First-principles data

| Compound | Space group | System | Method | Remark | Surface energy per unit area [J m⁻²] |
|---|---|---|---|---|---|
| Fe4CoPt2Ni | P4mm | (110) surface plane, thickness t = 3.8 Å | DFT-r2SCAN | - | 2.25 |
| V4Rh | C2/m | (001) surface, 10.5 Å film | PET-MAD-S 1.6 (machine-learned potential) | - | 2.82 |
| Sc2InN3 | Pmmn | (010) surface plane, thickness t = 4.5 Å | DFT-r2SCAN | - | 1.16 |
| Sr2InSn | P21/m | (100) surface, 6.2 Å film | DFT-HSE06 | doubtful: it includes the strain energy of another functional's geometry | 0.65 |
| Sc3Ru2IrAl3 | P-62m | (10-10) surface plane, thickness t = 17.6 Å | DFT-HSE06 | doubtful: it includes the strain energy of another functional's geometry | 1.66 |
| NdO2 | C2/m | (010) surface plane, thickness t = 4.0 Å | PET-OMat-S+D3(BJ) (machine-learned potential) | - | 1.21 |
| Ir3Cu4Al3 | P2/m | (100) surface plane, thickness t = 11.3 Å | vdW-DF-C09 | doubtful: it includes the strain energy of another functional's geometry | 2.31 |
| HfZrSn | P-62m | (10-10) surface plane, thickness t = 6.7 Å | TM | doubtful: it includes the strain energy of another functional's geometry | 2.18 |
| BaZnTiSe4 | P4/nbm | (100) surface plane, thickness t = 8.1 Å | PET-OMat-S (machine-learned potential) | - | 0.14 |
| Cr5Ir | P4/mmm | (110) surface plane, thickness t = 4.0 Å | SevenNet-l3i5 (machine-learned potential) | - | 2.87 |
| BaSr3Zn2 | C2/m | (110) surface plane, thickness t = 8.6 Å | DFT-PBEsol | - | 0.54 |
| ScAu5 | P-62m | (10-10) surface plane, thickness t = 13.0 Å | PET-OMAD-S (machine-learned potential) | - | 1.20 |